{"formula": "a-Si3N4 (F: 4.3 nm⁻², NH: 4.3 nm⁻²)", "case": "reaction F* + Hf(MeCp)2Me(OMe) → OMe* + Hf(MeCp)2MeF (Hf(MeCp)2Me(OMe) = methoxo(methyl)bis(methylcyclopentadienyl)hafnium), 1.16 nm² cell", "xc": "HSE06-D3(BJ)//r2SCAN+rVV10", "remark": "not checked against measurements; its edge-sharing tetrahedra may be unusually reactive; one patch of a glass that a learned potential made; the slab has a lower form", "reaction energy to the adsorbed products, relative to the separated reactants [eV]": -1.33, "reaction energy to the fully separated products, referenced to the separated reactants [eV]": -0.30, "by-product desorption energy [eV]": 1.03}